DFT results

Q: What does HISS + one-dimensional multiphonon theory with HSE06 coupling give for the P-Ge pair (PSi–GeSi) in beta-silicon nitride (N↑ − N↓ equivalent to 0 μB at q = +1 and 1 μB at q = 0) (remark: one charge is never the lowest (negative U); the carrier changes its orbital on the way; from an extrapolated curve; near or past the s-wave limit, so it only shows fast capture; such values missed their lab check badly, and real capture can be far faster)?
A: The electron capture cross-section σn at 300 K via direct multiphonon emission, defect charge q = +1 before capture is 1.9e-12 cm².